DFT results

Calculations on the (001) surface of TaNb2Al9 (space group Immm) (11.5 Å film) with WC yield an electronic DOS in a window of about ±0.2 eV centered on the Fermi energy of 0.425 states/eV per atom.

With DFT-PBE, we obtain for the (010) surface of Pd2Zn (space group Pnma) (6.3 Å film) an electronic DOS in a window of about ±0.2 eV centered on the Fermi energy of 0.374 states/eV per atom.

With DFT (LDA), we obtain for the (110) surface of FeCoNi2B2 (space group Fmm2) (3.6 Å film) an electronic DOS in a window of about ±0.2 eV centered on the Fermi energy of 0.888 states/eV per atom, a near-EF spin polarization of -48.37 % and a maximum site-projected spin moment of 2.640 Bohr magnetons.

When CrSb (P63/mmc) is measured, the ordered moment is 2.7 μB (hexagonal, for Cr, neutron diffraction). With AM05, we obtain for NiAs-type CrSb (space group P63/mmc) an electronic DOS in a window of about ±0.2 eV centered on the Fermi energy of 0.588 states/eV per atom, a near-EF spin polarization of 19.82 % and a maximum site-projected spin moment of 2.681 Bohr magnetons.

With DFT-PBE, we obtain for a (001) film of Fe (about 8 Å thick) (remark: doubtful) an electronic DOS in a window of about ±0.2 eV centered on the Fermi energy of 2.322 states/eV per atom.

With RPBE, we obtain for the PdTe2 (10-10) surface (space group P-3m1, #164) (film 17.7 angstroms in thickness) an electronic DOS in a window of about ±0.2 eV centered on the Fermi energy of 0.426 states/eV per atom.

Calculations on the Cu (111) surface (space group Fm-3m, #225) (film 8.4 angstroms in thickness) with DFT (r2SCAN) yield an electronic DOS in a window of about ±0.2 eV centered on the Fermi energy of 0.328 states/eV per atom.

With DFT-PBEsol, we obtain for the WMo6 (11-20) surface (space group R-3, #148) (film 5.9 angstroms in thickness) an electronic DOS in a window of about ±0.2 eV centered on the Fermi energy of 1.059 states/eV per atom.

With DFT-PBE, we obtain for the ordered Sn0.5Ge0.5 (0001) surface (space group P-6m2, #187) (14.1 Å layer with hydrogen surface passivation) an electronic DOS in a window of about ±0.2 eV centered on the Fermi energy of 0.021 states/eV per atom.

With DFT (r2SCAN), we obtain for TaVC2 (space group R-3m, #166) an electronic DOS in a window of about ±0.2 eV centered on the Fermi energy of 0.389 states/eV per atom and a mean Fermi speed of 5.086 10⁵ m/s.

Calculations on a (111) film of La3In (approximately 9 Å thick) with DFT (LDA) yield an electronic DOS in a window of about ±0.2 eV centered on the Fermi energy of 1.313 states/eV per atom.

With DFT-PBEsol, we obtain for the Pt2Ge3 (001) surface (space group Pnma, #62) (film 9.3 angstroms in thickness) an electronic DOS in a window of about ±0.2 eV centered on the Fermi energy of 0.340 states/eV per atom.

With PBE+D3(BJ), we obtain for a sheet of Mo4S3Te5 (space group Pm) (2 layers) an electronic DOS in a window of about ±0.2 eV centered on the Fermi energy of 0.349 states/eV per atom.

With DFT-PBEsol, we obtain for a (111) film of TiCo3 (approximately 8 Å thick, with Rh on the outermost Co sites) an electronic DOS in a window of about ±0.2 eV centered on the Fermi energy of 1.224 states/eV per atom, a near-EF spin polarization of -4.85 % and a maximum site-projected spin moment of 0.466 Bohr magnetons.

Calculations on WGeSi (space group I4mm, #107) with RPBE yield an electronic DOS in a window of about ±0.2 eV centered on the Fermi energy of 0.189 states/eV per atom and a mean Fermi speed of 4.728 10⁵ m/s.

Calculations on L12 Fe3Ni with DFT-PBEsol yield an electronic DOS in a window of about ±0.2 eV centered on the Fermi energy of 1.257 states/eV per atom, a near-EF spin polarization of -50.20 % and a maximum site-projected spin moment of 2.548 Bohr magnetons.

With RPBE, we obtain for the (11-20) surface of Sn2AsI (space group R-3m) (6.4 Å film) an electronic DOS in a window of about ±0.2 eV centered on the Fermi energy of 0.340 states/eV per atom.

With DFT-PBE, we obtain for a (110) film of FeCo (about 8 Å thick, with Ni for the outermost Co) an electronic DOS in a window of about ±0.2 eV centered on the Fermi energy of 0.902 states/eV per atom, a near-EF spin polarization of -69.38 % and a maximum site-projected spin moment of 2.954 Bohr magnetons.

With DFT-PBE, we obtain for NbPSe (space group Immm, #71) an electronic DOS in a window of about ±0.2 eV centered on the Fermi energy of 0.468 states/eV per atom.

Calculations on the Sc2Ni2Sn (100) surface (space group P4/mbm, #127) (film 3.5 angstroms in thickness) with DFT (LDA) yield an electronic DOS in a window of about ±0.2 eV centered on the Fermi energy of 0.710 states/eV per atom.

With DFT-PBEsol, we obtain for the hexagonal close-packed Pb (10-10) surface (film 14.9 angstroms in thickness) an electronic DOS in a window of about ±0.2 eV centered on the Fermi energy of 0.476 states/eV per atom.

Calculations on the C11b MoSi2 (001) surface (film 11.7 angstroms in thickness) with DFT-PBE yield an electronic DOS in a window of about ±0.2 eV centered on the Fermi energy of 0.326 states/eV per atom.

Calculations on the Fe2NiNO (110) surface (space group I4mm, #107) (film 5.9 angstroms in thickness) with DFT (LDA) yield an electronic DOS in a window of about ±0.2 eV centered on the Fermi energy of 0.993 states/eV per atom, a near-EF spin polarization of -50.87 % and a maximum site-projected spin moment of 3.384 Bohr magnetons.

With DFT-PBEsol, we obtain for the (001) surface of C49 HfSi2 (space group Cmcm) (7.3 Å film) (remark: doubtful) an electronic DOS in a window of about ±0.2 eV centered on the Fermi energy of 0.354 states/eV per atom.